{"formula": "Co4AgSe8", "sg": "F-43m", "case": "(001) surface, 10.0 Å film", "xc": "r²SCAN+rVV10", "work function [eV]": 5.51}
{"formula": "Hf2ZnC", "case": "(10-10) surface slab, thickness: approx. 8 Å, indexing: ordered cell, substitution: Pb for outermost Zn", "xc": "PBEsol", "work function [eV]": 3.97}